Simulation summary

1. Rb3RhO4 (rubidium rhodium oxide) (I4/mmm, no. 139), -3% uniaxial strain along [100]: PBEsol+DMFT largest equal-time local magnetic moment of any d shell 1.474 μ_B